Simulation summary

1. (101) face of α-cristobalite (SiO₂) bearing 4.9 single silanols (≡Si–OH) per square nanometre, reaction O-Ta(NtBu)(NEtMe)2* + H2O → O-Ta(NtBu)(NEtMe)(OH)* + HNEtMe (co-reactant's ligand exchange; following O-H* + Ta(NtBu)(NEtMe)3 → O-Ta(NtBu)(NEtMe)2* + HNEtMe; the grafted Ta is bonded to one O of the surface), slab area 1.63 nm² per cell: HSE06-D3(BJ)//r²SCAN+rVV10 (remark: not checked against measurements; the reference surface relaxed to a lower form) reactant E_ad (negative for exothermic adsorption) -0.70 eV, reaction energy with reactants and products at infinite separation 0.22 eV, energy of reaction ΔE_r at the most favourable site studied (reactants and products both separated) -0.40 eV, relative energy of the adsorbed product state before desorption (separated reactants = 0) -0.60 eV, desorption energy E_des of the gaseous product 0.82 eV